Crystal & Case & Method & Shortest bond from adsorbate C to surface Mo [Å] \\
\hline
phenol adsorbed on bare Mo(110) & molecular adsorption, coverage 0.89 nm⁻² & vdW-DF2 & 2.36 \\